Computed values

DFT-r2SCAN gives the (321) surface of Sr3Ru4Ge4 [I-43m] a surface energy of 1.30 J/m².

DFT-r2SCAN predicts that a (321)-oriented PdNb3 surface [Pm-3n, #223] has a work function of 3.91 eV.

r²SCAN+rVV10 gives HfTiN2 [P4/mmm] a density of 9.96 g/cm³, an energy above competing phases of 48 meV/atom, a cohesive energy of 7.27 eV/atom and a states at Fermi level of 0.39 per eV per atom.

DFT-r2SCAN predicts that Ru2Ge [Pnma, #62] has an energy of the cheapest swap of two unlike atoms of 1.14 eV.

r²SCAN+rVV10 gives a (10-2)-oriented Bi3LaS6 surface [P21/m, #11] (remark: perhaps lowered by a distortion) a surface energy of 0.48 J/m².

DFT-HSE06 gives AuNdSb2 [P4/nmm, #129] (remark: 4f levels left out) a calculated band gap of 0.00 eV.

HSE06, on the structure from r²SCAN+rVV10, of the electrons alone, at long wavelengths predicts that Pb2ZnO2Cl2 [C2/m] has a refractive index in HSE06 of 2.128 and a birefringence in HSE06 of 0.085.

r²SCAN+rVV10 gives a (211)-oriented ordered CdTe0.2Se0.8 surface [I-4, #82] a surface energy of 0.58 J/m².

DFT-r2SCAN predicts that the (10-10) surface of Nb3Se4 [P63/m] has a surface energy of 0.63 J/m².

r²SCAN+U predicts that Mn3Cs2S4 [Ibam, #72] has a calculated band gap of 3.03 eV.

DFT-PBEsol predicts that tetratin triphosphide (Sn4P3) [R-3m, #166] has a bulk modulus of 60 GPa.

r²SCAN+rVV10 predicts that PtICl [R-3m] has a calculated band gap of 1.28 eV.

G0W0 with the Bethe-Salpeter equation (from r²SCAN) gives magnesium zirconate (MgZrO3) [R3c, #161] a calculated optical gap by G0W0 and the Bethe-Salpeter equation of 6.23 eV, an energy of the lowest direct exciton by G0W0 and the Bethe-Salpeter equation of 6.24 eV and a calculated binding energy of the exciton that the optical gap counts of 0.99 eV.

HSE06, as a correction to r²SCAN+rVV10 predicts that a (110)-oriented Ni3Ta2Se8 surface [Pbam, #55] has an ionisation energy by HSE06 of 5.53 eV and an electron affinity by HSE06 of 4.78 eV.

DFT-r2SCAN gives MoHfLi2O6 [R3, #146] a volume of 10.6 Å³ per atom.

r²SCAN+rVV10 gives a (111)-oriented Zr2HfGe2 surface [P4/mbm, #127] a work function of 4.16 eV.

the study of a defect (r²SCAN, against HSE06's band edges) predicts that Co(Y) in Y2Ba3O6 [I4/mmm, #139] has a defect's formation energy in mid-gap, under the growth that favours it of 0.57 eV.

r²SCAN+rVV10 predicts that AgSr [P63/mmc, #194] has a density of 4.53 g/cm³, an energy above competing phases of 82 meV/atom, a cohesive energy of 2.74 eV/atom and a states at Fermi level of 0.55 per eV per atom. When AgSr (orthorhombic, Pnma) is measured, the density is 5.13 g/cm³ (X-ray diffraction).

DFT-r2SCAN predicts that Zr3PbC [Pnma] has a net magnetic moment of 0.00 μB per atom.

DFT-r2SCAN predicts that the (110) surface of Mg2PdAg [P4/mmm] has a work function of 4.05 eV.

r²SCAN+rVV10 gives Bi2Ba3Se6 [C2/m, #12] a net magnetic moment of 0.00 μB per atom.

DFT-r2SCAN predicts that an isolated Pt solute atom in Al24PtTi7 [P4/mmm, #123] has a heat of solution of the dopant of -1.61 eV, a heat of solution of the dopant at saturation of 1.11 eV and a change of volume by one atom of the dopant of -2.8 Å³.

r²SCAN+U predicts that VAgTeO6 [P-31c, #163] has a density of 5.60 g/cm³ and an energy above competing phases of 33 meV/atom.

DFT-r2SCAN gives InNi2Th [Fm-3m, #225] a net magnetic moment of 0.00 μB per atom.

DFT-r2SCAN gives Ti2Sc2O7 [C2/m, #12] a depth of the self-trapped hole's level of 1.92 eV and a hole self-trapping energy of 0.692 eV.

DFT-r2SCAN predicts that a (116)-oriented SnPt7Si2 surface [I4/mmm, #139] has an adsorption energy of whole H2S in r2SCAN of -0.99 eV.

DFT-HSE06 gives Ca3SnV4P8O32 [Cm, #8] a density of 3.37 g/cm³ and an energy above competing phases of 50 meV/atom.

DFT-HSE06 predicts that MgCs4F6 [R-3c, #167] has a calculated band gap of 7.22 eV.

DFT-HSE06 gives arsenolite (As4O6) [Fd-3m] a calculated band gap of 5.40 eV. Experiment gives As4O6 (Fd-3m) a band gap of 4.0 eV (senarmontite type).

DFT-r2SCAN predicts that Yb3Fe5O12 [Ia-3d] has a calculated band gap of 0.22 eV.

DFT-r2SCAN gives La3YO6 [R-3] a density-of-states mass of the electrons of 0.61 mₑ, a density-of-states mass of the holes of 16.70 mₑ, an electrons' least distance to the next band, among the states near their edge of 0.54 eV, an electron mass in the lightest direction of 0.57 mₑ, an electron mass in the heaviest direction of 0.66 mₑ and a distance from the electrons' edge to the other spin's of 0.00 eV.

r²SCAN+rVV10 predicts that a (010)-oriented Pr3SiS2 surface [Immm, #71] has a work function of 2.92 eV.